We ran r2SCAN on r2SCAN+rVV10 geometries on a freestanding (110)-oriented tetragonal HfO$_{2}$ (P42/nmc) thin film with a thickness of 6 cation layers (indexing cell: 3.6 × 3.6 × 5.2 Å, surface substitution: O → 2 F, count on each face: 2 per 26 Å² cell) (remark: not checked against measurements) and found that its ΔE$_{bulk}$ of the parent phase relative to the m-phase (P21/c) is 147.5 meV per cation.
When a free-standing (112) film of 6 cation layers cut from tetragonal (P42/nmc) ZrO2 (indexed on a 3.6 × 3.6 × 5.2 Å cell, bare, held to its symmetry) is calculated with PBEsol on r2SCAN+rVV10 geometries (remark: not checked against measurements), the ΔE$_{bulk}$ of the parent phase relative to the m-phase (P21/c) is 78.7 meV per cation.
We ran LDA on r2SCAN+rVV10 geometries on a free-standing (001) film of 4 cation layers cut from tetragonal (P42/nmc) Hf0.5Zr0.5O2 (indexed on a 3.6 × 3.6 × 5.2 Å cell, Hf and Zr in alternate planes, bare) (remark: not checked against measurements) and found that its ΔE$_{bulk}$ of the parent phase relative to the m-phase (P21/c) is 84.5 meV per cation.